DFT results

When a Cl atom (bonded to Zr; Cl-Zr 2.41 Å; one of 2 alike) of intact adsorbed ZrCl4 on amorphous SiO2 with 4.1 Si-CH3 per nm² (coverage 0.69 per nm²) is calculated with PBEsol ΔSCF on r2SCAN+rVV10 geometries (remark: not checked against measurements; one small patch, and a learned potential made the glass; at best metastable, as a reacted form is lower), the Cl 2p3/2 core-level shift (CLS) from the line of Cl bound to Zr in gas-phase ZrCl4 is -2.80 eV.